Simulation summary

r²SCAN+rVV10 predicts that one He atom in amorphous SiOₓ with x = 1.75 (modelled as Si40O70) (at one cell's lowest site, centred 3.12 Å from the nearest atom of the undisturbed glass, closest contact He to O 3.12 Å) (remark: not checked against measurements; the glass is a bond-switching model; a structure isn't fully relaxed) has a dissolution energy (referenced to the free gas, negative if favorable) of -0.04 eV and an E_sol(with ZPE) − E_sol(without ZPE) of 0.01 eV. optB86b-vdW on r²SCAN geometries predicts that Y on Si's site in Ni3Si [Pm-3m] (remark: not checked against measurements) has a dissolution energy of Y with elemental bulk Y and Si as reference states of 1.77 eV. PBEsol on r²SCAN geometries gives the Re_i defect in hexagonal WC [#187] (remark: not checked against measurements) a Re defect formation energy (reference: elemental bulk Re) of 11.38 eV. PBEsol on rescaled r²SCAN geometries gives Br trapped at a vacancy of Ir in IrSi [Pnma] (Br next to 6 Si and 1 Ir, including the vacancy's formation, Br taken from Br2 gas, removed Ir referred to the pure element) (remark: not checked against measurements) a solution energy without ZPE correction of 3.89 eV and a solution energy with zero-point vibrational energy (ZPVE) evaluated at the r2SCAN level of 3.91 eV. r²SCAN+rVV10 predicts that one H2O molecule in amorphous ZrSiO4 (at one cell's lowest site, centred 2.35 Å from the nearest atom of the undisturbed glass, closest contact H to O 1.55 Å) (remark: not checked against measurements; a learned potential made the glass; for the intact gas, which may also react with the glass) has a dissolution energy (referenced to the free gas, negative if favorable) of -1.33 eV and an E_sol(with ZPE) − E_sol(without ZPE) of 0.12 eV. optB86b-vdW on r²SCAN geometries gives the Ga_Ta defect in trigonal Ta2C [#164] (remark: not checked against measurements) a dissolution energy of Ga with elemental bulk Ga and Ta as reference states of 2.70 eV. RPBE on r²SCAN geometries gives Bi on Al's site in NiAl [Pm-3m] (rich limits set by the pure elements or spontaneous vacancies, ignoring other compounds) (remark: not checked against measurements) a solution energy of Bi under Ni-rich conditions, relative to bulk Bi of 2.15 eV and a solution energy of Bi under Al-rich conditions, relative to bulk Bi of 3.19 eV. PBEsol on r²SCAN geometries predicts that Ta_i in amorphous W50Si20N30 (relaxed from the largest voids, mean over sites) (remark: not checked against measurements; a learned potential made the glass; an estimate, as the glass settled further at some sites) has a solution energy with respect to elemental bulk Ta of -1.12 eV. PBEsol on r²SCAN geometries gives an extra Ir atom in organosilicate glass (SiCOH) with CH2 as a quarter of its bridges (charge +3, Fermi level at mid-gap, mean over cells' lowest sites) (remark: not checked against measurements; the glass is a bond-switching model) a solution energy with respect to elemental bulk Ir of 11.30 eV and an E_sol vs. isolated Ir atom of 2.92 eV. r²SCAN+rVV10 on rescaled r²SCAN geometries predicts that the N_i defect in cubic NbC [#225] (most stable site, N taken from N2 gas) (remark: not checked against measurements; the defect's cell may have distorted, which slightly raises its energy) has a solution energy without ZPE correction of 3.56 eV and a solution energy with zero-point vibrational energy (ZPVE) evaluated at the r2SCAN level of 3.62 eV. RPBE on r²SCAN geometries predicts that the Ni_Si defect in orthorhombic RhSi [#62] (remark: not checked against measurements) has a dissolution energy of Ni with elemental bulk Ni and Si as reference states of 2.58 eV. r²SCAN+rVV10 on rescaled r²SCAN geometries gives one S atom captured by the Ta monovacancy in hexagonal TaN [#187] (S next to 2 N, including the vacancy's formation, S taken from H2S with release of H2, removed Ta referred to the pure element) (remark: not checked against measurements) a solution energy without ZPE correction of 6.56 eV and a solution energy with zero-point vibrational energy (ZPVE) evaluated at the r2SCAN level of 6.47 eV. PBEsol on r²SCAN geometries predicts that the Pt_Re defect in hexagonal Re [#194] (remark: not checked against measurements) has a Pt defect formation energy (reference: elemental bulk Pt) of -0.72 eV. r²SCAN on r²SCAN+rVV10 geometries gives one H2 molecule in amorphous phase of Sc2O3 (at one cell's lowest site, centred 2.01 Å from the nearest atom of the undisturbed glass, closest contact H to O 1.98 Å) (remark: not checked against measurements; a learned potential made the glass; for the intact gas, which may also react with the glass) a dissolution energy (referenced to the free gas, negative if favorable) of 0.53 eV. PBEsol on r²SCAN geometries gives the Ir_i defect in cubic HfC [#225] (remark: not checked against measurements; it pushes an atom of C off its site) an Ir defect formation energy (reference: elemental bulk Ir) of 8.02 eV. PBEsol on r²SCAN geometries gives the Ir_Mo defect in orthorhombic Mo2C [#60] (remark: not checked against measurements) a dissolution energy of Ir with elemental bulk Ir and Mo as reference states of 1.25 eV. HSE06 on r²SCAN geometries gives Ru_i in amorphous As2Se3 (charge 0, mean over cells' lowest sites) (remark: not checked against measurements; a learned potential made the glass; the guest binds to a flaw of the glass in some cells) an E_sol vs. isolated Ru atom of -5.91 eV. r2SCAN meta-GGA predicts that the Ga_Zr defect in hexagonal Zr [#194] (remark: not checked against measurements) has a Ga defect formation energy (reference: elemental bulk Ga) of -0.90 eV. r2SCAN meta-GGA predicts that the Rh_i defect in hexagonal VN [#187] (remark: not checked against measurements) has a Rh defect formation energy (reference: elemental bulk Rh) of 12.40 eV. RPBE on rescaled r²SCAN geometries gives one B atom captured by the Si monovacancy in hexagonal VSi2 [#180] (B next to 5 Si and 5 V, including the vacancy's formation, B taken from B2H6 with release of H2, removed Si referred to the pure element) (remark: not checked against measurements) a solution energy without ZPE correction of 1.42 eV and a solution energy with zero-point vibrational energy (ZPVE) evaluated at the r2SCAN level of 1.05 eV. optB86b-vdW on r²SCAN geometries predicts that the Hf_Nb defect in tetragonal Nb4N3 [#139] (the lowest of the inequivalent sites, rich limits set by the pure elements or spontaneous vacancies, ignoring other compounds) (remark: not checked against measurements) has a solution energy of Hf under Nb-rich conditions, relative to bulk Hf of -1.07 eV and a solution energy of Hf under N-rich conditions, relative to bulk Hf of -3.08 eV. RPBE on r²SCAN geometries predicts that the Hf_Pd defect in hexagonal Pd2Si [#189] (the lowest of the inequivalent sites) (remark: not checked against measurements; the whole cell distorts, so it may depend on the cell's size) has a dissolution energy of Hf with elemental bulk Hf and Pd as reference states of -0.17 eV. r2SCAN meta-GGA predicts that the Cd_Ti defect in hexagonal Ti [#194] (remark: not checked against measurements) has a Cd defect formation energy (reference: elemental bulk Cd) of 0.16 eV. r2SCAN meta-GGA predicts that the Cr_Ru defect in cubic RuSi [#221] (remark: not checked against measurements; may not be converged with the cell's size) has a dissolution energy of Cr with elemental bulk Cr and Ru as reference states of 1.02 eV.